First-principles data

r2SCAN run on AuTe2I (Pmma, no. 51) finished: longest distance from I to its first shell of neighbours = 4.094 Å
PBEsol run on CuInPI (I212121), +1.5% biaxial strain in the (100) plane finished: longest distance from I to its first shell of neighbours = 3.023 Å, strain normal to the (100) plane = -1.949 %
PBE+D3(BJ) run on TiZrN2I2 (Pmm2, no. 25), -0.8% uniaxial strain parallel to [100] finished: longest distance from I to its first shell of neighbours = 3.146 Å, mean transverse strain = 0.205 %